{"formula": "trigonal Zn3Cu2SiS6", "sg": "P31m, #157", "xc": "HSE06", "total magnetic moment per atom [μB per atom]": 0.00}
{"formula": "MgCdTe2", "sg": "I-42d", "xc": "r2SCAN", "total magnetic moment per atom [μB per atom]": 0.00}